First-principles data

Formula; Symmetry; Functional; Remark; Result
CsLa4AlTiTa4O20; P-1, triclinic; r2SCAN; -; "mean specific surface energy of the Wulff polyhedron 0.39 J/m2; area fraction of the dominant facet family in the Wulff shape 75 %; degree of flatness of the equilibrium particle shape 5.65; crystal elongation from the Wulff construction 1.03; ECS sphericity 0.57; 5 nm particle formation energy -3.287 eV atom⁻¹"
Sc2TaC2H2; R-3m, rhombohedral; r2SCAN; -; "mean specific surface energy of the Wulff polyhedron 0.96 J/m2; area fraction of the dominant facet family in the Wulff shape 52 %; degree of flatness of the equilibrium particle shape 2.67; crystal elongation from the Wulff construction 1; ECS sphericity 0.72; 5 nm particle formation energy -0.726 eV atom⁻¹"
Bi12ZnO20; I23, cubic; r2SCAN+rVV10; with most of the surface rearranged; "mean specific surface energy of the Wulff polyhedron 0.56 J/m2; degree of flatness of the equilibrium particle shape 1; crystal elongation from the Wulff construction 1; ECS sphericity 0.98; 5 nm particle formation energy -1.220 eV atom⁻¹"
CsHf6Te2Se2; P4mm, tetragonal; r2SCAN+rVV10; -; "mean specific surface energy of the Wulff polyhedron 0.61 J/m2; area fraction of the dominant facet family in the Wulff shape 57 %; degree of flatness of the equilibrium particle shape 3.06; crystal elongation from the Wulff construction 1; ECS sphericity 0.74; 5 nm particle formation energy -0.735 eV atom⁻¹"